Calculated properties

With r²SCAN+rVV10, we obtain for a Wulff-shaped particle of brookite (Pbca) TiO2 (with water at a chemical potential of -1.0 eV from a free molecule's energy at 0 K, from bulk and surface energies alone) (remark: this method missed its lab check; probably wrong, as the bulk phases come out in the wrong order) an equivalent sphere diameter above which it is more stable than the rutile (P42/mnm) phase (at that phase's density) of 24 nm.